Simulation summary

When a Si vacancy with added 2 H near the interface of nitrided SiO2 on 4H-SiC(11-20) (depth 2.2 Å in 4H-SiC, interface 1) is calculated with HSE06 (remark: one site in one model; the passivant doesn't stay bonded at the defect; the defect moves or rebonds away from this site; its rebonding leaves an atom further out short of a bond; its depth differs with its charge; this method missed its lab check), the isotropic C-13 hyperfine coupling of the atom with the most spin (charge state +3) is 104.2 MHz.